{"compound": "amorphous Si3N4 surface with 4.3 NH2 nm⁻² and 4.3 NH nm⁻²", "system": "(cyclopentadienyl)tris(dimethylamido)hafnium adsorbed on a full inhibitor layer of pivalic acid (bound by tBuCOOH + NH2* → C5H9O2* + NH3; 3.4 per nm²), less one molecule per cell,, 1.16 nm² periodic slab model", "method": "r2SCAN+rVV10", "remark": "not checked against measurements; one patch of a glass that a learned potential made; the slab has a lower form", "molecular ΔE_ads (negative for binding) [eV]": -0.82}